Rb2CaCl4 (I4/mmm) / r²SCAN+rVV10 / atomic volume: 32.6 Å³ per atom